{"formula": "CdZnSeTe", "sg": "P3m1, No. 156", "xc": "PBEsol", "a [Å]": 4.292, "unit-cell edge length c [Å]": 7.041, "density ρ [g/cm3]": 5.682, "average nearest-neighbor distance [Å]": 2.540}